Simulation summary

r2SCAN + spin-orbit coupling run on ZnSe in R3m finished: undoped conductivity over relaxation time (900 K) = 6.5e-05 ×10¹⁸ per Ω m s
r2SCAN+U run on SrNi2V2O8 in R-3, T = 300 K finished: frequency below which heat is carried (50%) = 95 cm-1
r2SCAN + spin-orbit coupling run on Ta2CrB6 in P6/mmm finished: magnetic anisotropy constant = -0.38 MJ/m³, magnetic anisotropy energy = -0.19 meV per magnetic atom
r2SCAN meta-GGA run on TiNbRhIr in I-4m2, 193Ir Mössbauer effect finished: quadrupole splitting (Ir) = 0.11 mm/s, field gradient Vzz (Ir) = 0.68 ×10²¹ V/m², field gradient's asymmetry (Ir) = 0.00
r2SCAN meta-GGA run on Rb2MnH5 in P4/mmm, at 300 K finished: lattice thermal conductivity = 2.5 W/(m K), isotopically pure lattice thermal conductivity = 2.5 W/(m K), lattice thermal conductivity in 100 nm grains = 1.9 W/(m K), lattice thermal diffusivity = 1.9 mm²/s
HSE06 + spin-orbit coupling run on LaPdAs in P6_3/mmc finished: undoped Seebeck coefficient (300 K) = -9 μV/K, undoped Seebeck coefficient (900 K) = 5 μV/K
HSE06 hybrid DFT run on GdAlO3 perovskite, Gd 3d5/2 XPS peak finished: binding energy from the valence band top = 1179.75 eV
r2SCAN shifted to the HSE06 gap + spin-orbit coupling run on Na2PtC2 in P-3m1 finished: direct absorption at 589 nm = 22 per μm
rVV10 run on bcc Na finished: isotropic shear modulus = 2.98 GPa, isotropic Young's modulus = 8.02 GPa, isotropic Poisson's ratio = 0.344, elastic constant C11 = 9.6 GPa, elastic constant C12 = 8.1 GPa, elastic constant C13 = 8.1 GPa; vs expt.: shear modulus = 2.53 GPa (bcc, 298 K), Young's modulus = 6.79 GPa (bcc), Poisson's ratio = 0.315, C11 = 7.3 GPa (cubic, single crystal, 298 K, adiabatic), C12 = 6.2 GPa (single crystal, 298 K, adiabatic)
r2SCAN meta-GGA run on ScRuIrSi2 in I-4m2 finished: field gradient Vzz (Si) = -0.47 ×10²¹ V/m², field gradient's asymmetry (Si) = 0.08
r2SCAN meta-GGA run on IrAuSn4 in P4/mmm, 193Ir Mössbauer effect finished: quadrupole splitting (Ir) = 0.47 mm/s, field gradient Vzz (Ir) = 3.02 ×10²¹ V/m², field gradient's asymmetry (Ir) = 0.00
r2SCAN meta-GGA run on weberite-type Y3TaO7 in C222_1 finished: electron polaron mass = 3.8 m_e
r2SCAN meta-GGA run on BaRhGe3 in I4mm finished: colour CIELAB (b*) = -1
r2SCAN meta-GGA run on wurtzite-stannite Cu2ZnGeS4 in Pmn2_1, neutral V(Ge), Ge-rich conditions (remark: ends as Cu on Ge's site beside a vacancy of Cu) finished: formation energy = 2.08 eV
r2SCAN meta-GGA run on KAuC2 in P4/mmm finished: field gradient Vzz (Au) = -99.9 ×10²¹ V/m², field gradient's asymmetry (Au) = 0.00
r2SCAN meta-GGA run on Sr3IrZn in Pmmn finished: field gradient Vzz (Ir) = 11.1 ×10²¹ V/m², field gradient's asymmetry (Ir) = 0.07, quadrupole coupling size (Ir) = 219 MHz, highest NQR line (Ir) = 110 MHz
r2SCAN with HSE06 band edges run on orthorhombic CaBi2Ta2O9, W(Ta) finished: emission width at 300 K (hole capture at charge 0) = 0.65 eV
r2SCAN meta-GGA run on SrCa2Au2 in P4/mbm finished: field gradient Vzz (Au) = 15.4 ×10²¹ V/m², field gradient's asymmetry (Au) = 0.58, quadrupole coupling size (Au) = 203 MHz, highest NQR line (Au) = 107 MHz
r2SCAN+rVV10 run on GeAsS in Pnna finished: rms displacement along one axis at 298 K (Ge) = 0.107 Å, rms displacement along one axis at 298 K (As) = 0.109 Å, rms displacement along one axis at 298 K (S) = 0.131 Å
r2SCAN meta-GGA run on Y4C2Bi in Cmcm finished: plasma frequency = 1.39 eV, rms Fermi velocity = 2.94 ×10⁵ m/s, resistivity times mean free path = 91.6 ×10⁻¹⁶ Ω m², lowest plasma frequency = 0.60 eV, highest plasma frequency = 2.25 eV, resistivity times mean free path along best axis = 40.5 ×10⁻¹⁶ Ω m²
r2SCAN+rVV10 shifted to the HSE06 gap run on C9H8N3O5SV in P2_1/m finished: direct absorption at 589 nm = 32 per μm
r2SCAN meta-GGA run on In14GaBi in P4/mmm finished: energy above hull = 60 meV/atom
r2SCAN+rVV10 run on Rb2AuTaTe4 in Fddd, 197Au Mössbauer spectrum finished: quadrupole splitting (Au) = -1.60 mm/s, field gradient Vzz (Au) = -15.0 ×10²¹ V/m², field gradient's asymmetry (Au) = 0.15
r2SCAN meta-GGA run on amorphous Ti65P18Al17 (remark: a learned potential made the glass; the density missed its lab check) finished: mean coordination by solid-angle shells = 11.833, mean bond length by solid-angle shells = 2.829 Å